DFT results

* zircon-type HfSiO4, La_Hf-Al_Si pair: DFT-HSE06 (remark: Al_Si–La_Hf can rearrange into a lower defect) net spin moment (charge 0) 0 μB